CrCuO6Te (P4_2nm); DFT-HSE06; calculated least direct gap 0.96 eV
ordered Hf0.5Zr0.5O2 (P2_1); DFT-HSE06; calculated least direct gap 5.85 eV; calculated band gap with spin-orbit coupling 5.68 eV; calculated least direct gap with spin-orbit coupling 5.84 eV